DFT results

| Formula | Theory | Activation barrier from the adsorbed reactant [eV] |
|---|---|---|
| SiICH3* → CH3* + SiI* on Si-terminated Mo3Si(110) | RPBE//rev-vdW-DF2 | 1.53 |